{"compound": "Hg3WO6", "space_group": "P-1", "method": "AMSET (on r2SCAN's bands)", "mobility of electrons in the photodiode [cm²/(V s)]": 36.7, "mobility of holes in the photodiode [cm²/(V s)]": 2.2}
{"compound": "CuGa₂AsS₂", "space_group": "I-4m2", "system": "wavelength: 355, thickness: 2000, diameter: 50, bias: 3, gap: HSE06, bands: hse06", "method": "AMSET (on HSE06's bands)", "mobility of electrons in the photodiode [cm²/(V s)]": 845.5, "mobility of holes in the photodiode [cm²/(V s)]": 119.9}
{"compound": "GeTe₂", "space_group": "I-42d", "method": "AMSET (on HSE06's bands)", "mobility of electrons in the photodiode [cm²/(V s)]": 76.5, "mobility of holes in the photodiode [cm²/(V s)]": 70.5}
{"compound": "BaGa2I6", "space_group": "R3", "method": "AMSET (on r2SCAN's bands)", "mobility of electrons in the photodiode [cm²/(V s)]": 2.2, "mobility of holes in the photodiode [cm²/(V s)]": 1.0}
{"compound": "SrCuScTe₃", "space_group": "Cmcm", "method": "AMSET (on r2SCAN's bands)", "mobility of electrons in the photodiode [cm²/(V s)]": 24.8, "mobility of holes in the photodiode [cm²/(V s)]": 69.6}
{"compound": "tetragonal LaSeF", "system": "wavelength: 193, thickness: 2000, diameter: 50, bias: 3, gap: HSE06, bands: semilocal", "method": "AMSET (on r2SCAN's bands)", "mobility of electrons in the photodiode [cm²/(V s)]": 31.6, "mobility of holes in the photodiode [cm²/(V s)]": 14.4}
{"compound": "AgZn₂GaO₄", "space_group": "I-42m", "method": "AMSET (on HSE06's bands)", "mobility of electrons in the photodiode [cm²/(V s)]": 204.9, "mobility of holes in the photodiode [cm²/(V s)]": 3.0}
{"compound": "KIrS₂", "space_group": "R-3m", "system": "wavelength: 850, thickness: 1000, diameter: 20, bias: 1, gap: G0W0, bands: hse06", "method": "AMSET (on HSE06's bands)", "mobility of electrons in the photodiode [cm²/(V s)]": 106.9, "mobility of holes in the photodiode [cm²/(V s)]": 22.9}
{"compound": "Pb₃MoO₆", "space_group": "C2/c", "method": "AMSET (on r2SCAN's bands)", "mobility of electrons in the photodiode [cm²/(V s)]": 6.1, "mobility of holes in the photodiode [cm²/(V s)]": 1.9}
{"compound": "YAP (YAlO₃)", "method": "AMSET (on r2SCAN's bands)", "mobility of electrons in the photodiode [cm²/(V s)]": 13.3, "mobility of holes in the photodiode [cm²/(V s)]": 8.5}
{"compound": "orthorhombic perovskite SmScO₃", "method": "AMSET (on r2SCAN's bands)", "mobility of electrons in the photodiode [cm²/(V s)]": 7.5, "mobility of holes in the photodiode [cm²/(V s)]": 4.8}
{"compound": "BaGe7N10", "space_group": "Pc", "method": "AMSET (on r2SCAN's bands)", "mobility of electrons in the photodiode [cm²/(V s)]": 36.9, "mobility of holes in the photodiode [cm²/(V s)]": 0.8}
{"compound": "HfTeO5", "space_group": "C2/c", "method": "AMSET (on r2SCAN's bands)", "mobility of electrons in the photodiode [cm²/(V s)]": 50.9, "mobility of holes in the photodiode [cm²/(V s)]": 8.1}
{"compound": "orthorhombic Bi₂Se₃", "space_group": "Pnma", "method": "AMSET (on r2SCAN's bands)", "mobility of electrons in the photodiode [cm²/(V s)]": 30.0, "mobility of holes in the photodiode [cm²/(V s)]": 10.3}
{"compound": "PbGe₃Se₄", "space_group": "Pm", "method": "AMSET (on HSE06's bands)", "mobility of electrons in the photodiode [cm²/(V s)]": 44.0, "mobility of holes in the photodiode [cm²/(V s)]": 28.0}
{"compound": "ScSbS₃", "space_group": "Pnma", "system": "wavelength: 405, thickness: 400, diameter: 20, bias: 0.8, gap: HSE06, bands: semilocal", "method": "AMSET (on r2SCAN's bands)", "mobility of electrons in the photodiode [cm²/(V s)]": 31.8, "mobility of holes in the photodiode [cm²/(V s)]": 10.9}
{"compound": "PbAl₂S₄", "space_group": "Cccm", "method": "AMSET (on r2SCAN's bands)", "mobility of electrons in the photodiode [cm²/(V s)]": 6.1, "mobility of holes in the photodiode [cm²/(V s)]": 5.1}
{"compound": "orthorhombic InS", "method": "AMSET (on r2SCAN's bands)", "mobility of electrons in the photodiode [cm²/(V s)]": 117.4, "mobility of holes in the photodiode [cm²/(V s)]": 70.8}
{"compound": "Ba₃Y₄O₉", "space_group": "R3", "system": "wavelength: 355, thickness: 2000, diameter: 50, bias: 3, gap: HSE06, bands: semilocal", "method": "AMSET (on r2SCAN's bands)", "mobility of electrons in the photodiode [cm²/(V s)]": 22.2, "mobility of holes in the photodiode [cm²/(V s)]": 2.2}
{"compound": "Mg₂ZnO₃", "space_group": "Immm", "system": "wavelength: 193, thickness: 1200, diameter: 40, bias: 3, gap: HSE06, bands: semilocal", "method": "AMSET (on r2SCAN's bands)", "mobility of electrons in the photodiode [cm²/(V s)]": 180.8, "mobility of holes in the photodiode [cm²/(V s)]": 12.4}
{"compound": "Mg₂HgTe₃", "space_group": "Cc", "system": "wavelength: 355, thickness: 2000, diameter: 80, bias: 5, gap: HSE06, bands: semilocal, electron mobility: 380", "method": "a device simulation on DFT inputs", "remark": "with an input set by hand", "mobility of electrons in the photodiode [cm²/(V s)]": 380.0}
{"compound": "AgCdAlTe3", "space_group": "Cm", "system": "wavelength: 540, thickness: 2000, diameter: 50, bias: 3, gap: HSE06, bands: semilocal", "method": "AMSET (on r2SCAN's bands)", "mobility of electrons in the photodiode [cm²/(V s)]": 486.7, "mobility of holes in the photodiode [cm²/(V s)]": 61.6}
{"compound": "Ag₂BeGeS₄", "space_group": "I-4", "method": "AMSET (on HSE06's bands)", "mobility of electrons in the photodiode [cm²/(V s)]": 224.6, "mobility of holes in the photodiode [cm²/(V s)]": 15.1}
{"compound": "BaZn₂O₃", "space_group": "Cmc2₁", "system": "wavelength: 193, thickness: 2000, diameter: 80, bias: 5, gap: HSE06, bands: semilocal", "method": "AMSET (on r2SCAN's bands)", "mobility of electrons in the photodiode [cm²/(V s)]": 67.4, "mobility of holes in the photodiode [cm²/(V s)]": 2.9}
{"compound": "Na₂Mg₂(SO₄)₃", "space_group": "C2/c", "method": "AMSET (on r2SCAN's bands)", "mobility of electrons in the photodiode [cm²/(V s)]": 21.2, "mobility of holes in the photodiode [cm²/(V s)]": 2.2}
{"compound": "BaNiO2", "space_group": "Cmcm", "method": "AMSET (on r2SCAN+U's bands)", "mobility of electrons in the photodiode [cm²/(V s)]": 2.8, "mobility of holes in the photodiode [cm²/(V s)]": 2.0}
{"compound": "CuPN₂", "space_group": "I-42d", "method": "AMSET (on HSE06's bands)", "mobility of electrons in the photodiode [cm²/(V s)]": 743.7, "mobility of holes in the photodiode [cm²/(V s)]": 39.0}
{"compound": "ZnCl2", "space_group": "I-42d", "method": "AMSET (on r2SCAN's bands)", "mobility of electrons in the photodiode [cm²/(V s)]": 18.3, "mobility of holes in the photodiode [cm²/(V s)]": 1.8}
{"compound": "ZnIn₂Te₄", "space_group": "P2/m", "method": "AMSET (on HSE06's bands)", "mobility of electrons in the photodiode [cm²/(V s)]": 48.4, "mobility of holes in the photodiode [cm²/(V s)]": 38.8}
{"compound": "SrCeO₃", "space_group": "Pnma", "method": "AMSET (on r2SCAN's bands)", "mobility of electrons in the photodiode [cm²/(V s)]": 0.3, "mobility of holes in the photodiode [cm²/(V s)]": 4.4}
{"compound": "α-B₆O", "method": "AMSET (on r2SCAN's bands)", "mobility of electrons in the photodiode [cm²/(V s)]": 8582.6, "mobility of holes in the photodiode [cm²/(V s)]": 3496.4}
{"compound": "zircon-type LuVO4", "space_group": "I41/amd", "method": "AMSET (on r2SCAN's bands)", "mobility of electrons in the photodiode [cm²/(V s)]": 12.6, "mobility of holes in the photodiode [cm²/(V s)]": 0.9}